Computed values

- inverse perovskite La$_{3}$InO: GGA-PBEsol bulk modulus 73 GPa
- ZrMo3N4 (P-3m1): PET-OMAD-S (machine-learned potential) bulk modulus 315 GPa
- monoclinic H$_{2}$ZnSiO$_{4}$ (Pm): MACE-MPA-0 (machine-learned potential) bulk modulus 108 GPa
- 4H-SiC (P63mc), started as P63mc (form 1): GFN1-xTB (tight binding) bulk modulus 204 GPa [measured: bulk modulus = 220 GPa (4H, 300 K)]
- cubic platinum selenide (PtSe) (Fm$\bar{3}$m): PET-OMAD-S (machine-learned potential) bulk modulus 143 GPa
- B1 HfN: AM05 bulk modulus 291 GPa [measured: bulk modulus = 306 GPa (rock salt, from single-crystal elastic constants)]
- cubic chromium niobium nitride (CrNbN$_{2}$) (Fd$\bar{3}$m): GGA-PBEsol bulk modulus 302 GPa
- rhombohedral ordered Mg$_{0.75}$Zn$_{0.25}$O (R$\bar{3}$m): rigid-ion Morse (force field) bulk modulus 173 GPa